DFT results

crystal & symmetry & case & functional & remark & result \\
\hline
Si-N cleavage reaction in silicon nitride wet etching by aqueous H₂F₃⁻ (model cluster Si(NH₂)F₂-NHSiH₃) & - & 3 further explicit waters, etchant at 1 mol/L, associative path & r2SCAN-D4/SMD//B3LYP-D4 & this method missed its lab check & Gibbs energy of the reactant complex relative to the separated reactants (25 °C) 21.9 kJ/mol; Gibbs energy of the first transition state relative to the separated reactants (Si-F forms and H transfer, 25 °C) 24.4 kJ/mol; Gibbs energy of the first intermediate relative to the separated reactants (adduct, 25 °C) -7.8 kJ/mol; Gibbs energy of the second transition state relative to the separated reactants (3 H transfers, 25 °C) -2.7 kJ/mol; Gibbs energy of the second intermediate relative to the separated reactants (adduct, 25 °C) -49.2 kJ/mol; Gibbs energy of the third transition state relative to the separated reactants (Si-O forms, 25 °C) -21.8 kJ/mol \\
low-density a-InGaZnO₄ model with ρ = 4.75 g·cm⁻³ & - & Zn atom (neighbours O at 1.86, 1.93, 2.05 and 2.08 Å; nearest metal In at 2.84 Å; 2.71 Å from the defect) at an O vacancy (charge +2; the missing O was bonded to 2 Ga and 2 Zn; nearest metals Ga at 1.7 Å, Zn at 2.1 Å, Ga at 2.5 Å, Zn at 2.7 Å and Ga at 3.1 Å) & r2SCAN ΔSCF & not checked against measurements; a learned potential made the glass; includes a lasting rearrangement of the glass; without the cell's charged background, about 0.2 eV higher per unit of positive charge & core-level Zn 2p binding-energy shift (relative to its element's mean in the defect-free film) 0.25 eV \\
baddeleyite-type hafnium oxide & - & oxygen–tin complex (Oᵢ–Sn_Hf), charge +1, spin 1/2, about C1 symmetry & HSE06 & - & net spin on all the Hf atoms -0.02 electrons; net spin on all the O atoms 1.02 electrons; net spin on all the Sn atoms 0.00 electrons \\
hexagonal tungsten disulfide (WS₂) & P6₃/mmc & 2H polytype, in tension along [2-1-10], other stresses relaxed & rev-vdW-DF2 & the structure may change to another form before the highest stress & true tensile stress (at 21.2% tensile strain) 19.4 GPa; true tensile stress (at 22.5% tensile strain) 19.3 GPa; true tensile stress (at 25% tensile strain) 18.6 GPa \\